{"formula": "amorphous WO3 with 4.1 OH/nm² (model of the native oxide on W)", "case": "reaction Mo(cht)(CO)3 → Mo(cht)(CO)2* + CO (Mo(cht)(CO)3 = tricarbonyl(cycloheptatriene)molybdenum), 1.46 nm² periodic slab, gas held at 10 Pa", "xc": "transition-state theory on rev-vdW-DF2//r2SCAN+rVV10", "remark": "this method missed its lab check on sticking probabilities; a structure isn't fully relaxed; one patch of a glass that a learned potential made; the path was followed in a higher electronic state", "log10 of the net rate per site in s⁻¹ at 150 °C, for this reaction in the absence of competing ones": -12.8, "log10 of the net rate per site in s⁻¹ at 250 °C, for this reaction in the absence of competing ones": -10.5, "log10 of the net rate per site in s⁻¹ at 350 °C, for this reaction in the absence of competing ones": -8.9, "log10 of the net rate per site in s⁻¹ at 450 °C, for this reaction in the absence of competing ones": -7.7}
{"formula": "clean (111) facet of Cu", "case": "reaction Si2Cl6 → Si(SiCl3)Cl2* + Cl* at a full inhibitor layer of aniline (bound by aniline → C6H6N* + ½ H2; 5.4 per nm²), less one molecule per cell,, 1.48 nm² periodic slab, gas held at 10 Pa", "xc": "transition-state theory on rev-vdW-DF2//r2SCAN+rVV10", "remark": "not checked against measurements; the product can fall back, so it assumes a further step that takes 1 s; with estimated vibrations", "log10 of the net rate per site in s⁻¹ at 250 °C, for this reaction in the absence of competing ones": -16.0, "log10 of the net rate per site in s⁻¹ at 400 °C, for this reaction in the absence of competing ones": -12.4, "log10 of the net rate per site in s⁻¹ at 550 °C, for this reaction in the absence of competing ones": -10.9}